Simulation summary

With TASK, we obtain for interstitial H near the interface of monoclinic ZrO2(001) on amorphous SiO2 (1.5 Å into the amorphous SiO2 from interface 1, bonded to 1 O at charge +1, bonded to 1 Si at charge -1) (remark: one site in one model; shallow levels aren't counted; includes a wider rearrangement of the stack; its depth differs with its charge) a lowest-formation-energy charge state at the VBM of monoclinic ZrO2 of 1 e and a q_stable (EF at CBM of m-ZrO2) of -1 e.